crystal	space group	system	theory	remark	result
rock-salt RbF	Fm-3m	-3% biaxial strain in the (110) plane	DFT-PBE	-	energy relative to the unstrained cell 6.341 meV/atom; mean in-plane stress, positive in tension -1.478 GPa
In2GaSe4	-	two-dimensional crystal, ε_biax = -1.5% in plane	SevenNet-l3i5 (machine-learned potential)	-	energy relative to the unstrained cell 2.363 meV/atom; mean in-plane stress, positive in tension -1.226 N/m
WMoS4	-	two-dimensional crystal, ε_biax = +1% in plane	DFT (LDA)	-	energy relative to the unstrained cell 3.034 meV/atom; mean in-plane stress, positive in tension 1.788 N/m
Ni2GeSi	P2_1/m	under uniaxial strain of -1% in the [010] direction	SevenNet-0 (machine-learned potential)	-	energy relative to the unstrained cell 0.134 meV/atom; uniaxial stress, positive in tension -0.346 GPa
Co5Pd3	P-6m2	under uniaxial strain of +1% in the [0001] direction	MACE-MPA-0 (machine-learned potential)	-	energy relative to the unstrained cell 0.994 meV/atom; uniaxial stress, positive in tension 2.470 GPa
half-Heusler ZrCoBi	-	under uniaxial strain of -0.5% in the [001] direction	MACE-MPA-0 (machine-learned potential)	-	energy relative to the unstrained cell 0.343 meV/atom; uniaxial stress, positive in tension -1.106 GPa
Ta3WMo4N4	P4mm	+1.5% (001) biaxial strain, out-of-plane dimension fixed	DFT-PBEsol	doubtful	energy relative to the unstrained cell 13.02 meV/atom
CoNiSi4	P4/mmm	biaxial ε∥ = -1.2%, (001) plane	MACE-MPA-0 (machine-learned potential)	-	energy relative to the unstrained cell 2.295 meV/atom; mean in-plane stress, positive in tension -2.325 GPa
ScCu2GaO4	P-3m1	under uniaxial strain of -0.8% in the [0001] direction	PBE+U	-	energy relative to the unstrained cell 0.865 meV/atom; uniaxial stress, positive in tension -2.653 GPa
HfRhGe	P-62m	-3% (0001) biaxial strain, out-of-plane dimension fixed	DFT-r2SCAN	doubtful	energy relative to the unstrained cell 42.91 meV/atom
IrPtGeSi	P21/m	-4.5% uniaxial strain along [010], other dimensions held	MACE-MPA-0 (machine-learned potential)	-	energy relative to the unstrained cell 25.90 meV/atom; uniaxial stress, positive in tension -12.41 GPa
SiGe5N8	Pm	biaxial ε∥ = +0.8%, (001) plane	PET-OMat-S (machine-learned potential)	-	energy relative to the unstrained cell 1.675 meV/atom; mean in-plane stress, positive in tension 2.717 GPa
open-framework Si (Si24)	Cmcm	-1.2% uniaxial strain along [010]	Tersoff (force field)	-	energy relative to the unstrained cell 1.194 meV/atom; uniaxial stress, positive in tension -1.435 GPa
B2 iron monoaluminide	-	biaxial ε∥ = +2.4%, (001) plane	DFT-r2SCAN	doubtful	energy relative to the unstrained cell 13.61 meV/atom; mean in-plane stress, positive in tension -11.29 GPa
WHfTe4	-	sheet, +1% biaxial strain in its plane	DFT-PBE	-	energy relative to the unstrained cell 2.022 meV/atom; mean in-plane stress, positive in tension 0.773 N/m
Be12Ta	I4/mmm	biaxial ε∥ = +3%, (100) plane	DFT-PBEsol	doubtful	energy relative to the unstrained cell 16.63 meV/atom
NaYAsBr	P4/mmm	-3% (001) biaxial strain, out-of-plane dimension fixed	DFT-PBEsol	-	energy relative to the unstrained cell 25.29 meV/atom; mean in-plane stress, positive in tension -5.875 GPa
KCaCO3F	P-6m2	biaxial ε∥ = -2%, (0001) plane	DFT-PBE	-	energy relative to the unstrained cell 5.072 meV/atom; mean in-plane stress, positive in tension -2.520 GPa
BaPbSn2O6	Amm2	+0.5% biaxial strain in the (001) plane	DFT-PBEsol	-	energy relative to the unstrained cell 0.615 meV/atom; mean in-plane stress, positive in tension 1.446 GPa
PdNiSi2	Pmc2_1	under uniaxial strain of -1.6% in the [100] direction	DFT-PBEsol	doubtful	energy relative to the unstrained cell 1.180 meV/atom
ScBa2NbO6	P4/mmm	+3% biaxial strain in the (001) plane	PET-MAD-S 1.6 (machine-learned potential)	-	energy relative to the unstrained cell 23.58 meV/atom; mean in-plane stress, positive in tension 8.521 GPa
MnP-type nickel monosilicide	-	biaxial ε∥ = +0.8%, (001) plane	PET-OMat-S (machine-learned potential)	-	energy relative to the unstrained cell 1.175 meV/atom; mean in-plane stress, positive in tension 1.929 GPa
tetragonal strontium titanium trioxide	-	shear strain of +1.5% between the [110] and [001] directions	DFT-PBEsol	-	energy relative to the unstrained cell 0.756 meV/atom; shear stress 1.476 GPa
tungstia (WO3)	Pm-3m	under uniaxial strain of -2% in the [110] direction	MACE-MPA-0 (machine-learned potential)	-	energy relative to the unstrained cell 3.677 meV/atom; uniaxial stress, positive in tension -4.019 GPa
Zn2GaAl3O8	Cm	-1% uniaxial strain along [001]	DFT-PBE	-	energy relative to the unstrained cell 0.546 meV/atom; uniaxial stress, positive in tension -1.569 GPa
Pt5InP	P4/mmm	+1% biaxial strain in the (110) plane	PET-MAD-S 1.6 (machine-learned potential)	-	energy relative to the unstrained cell 3.123 meV/atom; mean in-plane stress, positive in tension 3.212 GPa
LaYO3	P-3m1	+3.6% biaxial strain in the (0001) plane, other dimensions held	DFT (LDA)	-	energy relative to the unstrained cell 40.19 meV/atom; mean in-plane stress, positive in tension 11.84 GPa
YSc4N5	R-3m	-4.5% (0001) biaxial strain, out-of-plane dimension fixed	PET-OMAD-S (machine-learned potential)	-	energy relative to the unstrained cell 79.36 meV/atom; mean in-plane stress, positive in tension -26.20 GPa
MnFeGa2F10	C2/m	+3% biaxial strain in the (001) plane	DFT-PBE	doubtful	energy relative to the unstrained cell 8.638 meV/atom
GeSi2O6	C222	biaxial ε∥ = -0.5%, (001) plane	rigid-ion Morse (force field)	-	energy relative to the unstrained cell 0.304 meV/atom; mean in-plane stress, positive in tension -0.658 GPa
cubic sodium tetraselenoantimonate	-	biaxial ε∥ = +1%, (001) plane	DFT-PBEsol	-	energy relative to the unstrained cell 0.600 meV/atom; mean in-plane stress, positive in tension 0.380 GPa
YPbPS	P4/mmm	-4.5% (001) biaxial strain, out-of-plane dimension fixed	r2SCAN+rVV10	-	energy relative to the unstrained cell 79.34 meV/atom; mean in-plane stress, positive in tension -13.01 GPa